compound  case  functional  total aluminum spin population [electrons]  total gallium spin population [electrons]  total nitrogen spin population [electrons]
wurtzite AlN  Ga(Al)-V(N) pair, charge state +2, total spin 1/2, point group approx. Cs  PBEsol on HSE06 geometries  0.47  0.21  0.32